Simulation summary

According to transition-state theory on optB88-vdW//r2SCAN+rVV10, diethyl disulfide adsorbed on non-crystalline SiO2 with 4.1 surface OH groups per square nanometer (1.45 nm² supercell) (remark: not checked against measurements; one patch of a glass that a learned potential made; the slab has a lower form) has an Arrhenius E_des for intact molecular desorption at 250 °C of 1.17 eV, a base-10 logarithm of the rate constant for desorption of the intact molecule in s⁻¹ at 150 °C of 3.0, a base-10 logarithm of the rate constant for desorption of the intact molecule in s⁻¹ at 250 °C of 5.7, a base-10 logarithm of the rate constant for desorption of the intact molecule in s⁻¹ at 350 °C of 7.5 and a base-10 logarithm of the rate constant for desorption of the intact molecule in s⁻¹ at 450 °C of 8.7. According to transition-state theory on rev-vdW-DF2//r2SCAN+rVV10, butanoic acid adsorbed on non-crystalline Al2O3 with 7.2 surface OH groups per square nanometer (1.11 nm² supercell) (remark: not checked against measurements; one patch of a glass that a learned potential made; the slab has a lower form) has an Arrhenius E_des for intact molecular desorption at 250 °C of 1.34 eV, a base-10 logarithm of the rate constant for desorption of the intact molecule in s⁻¹ at 150 °C of 2.8, a base-10 logarithm of the rate constant for desorption of the intact molecule in s⁻¹ at 250 °C of 5.9, a base-10 logarithm of the rate constant for desorption of the intact molecule in s⁻¹ at 350 °C of 7.9 and a base-10 logarithm of the rate constant for desorption of the intact molecule in s⁻¹ at 450 °C of 9.4.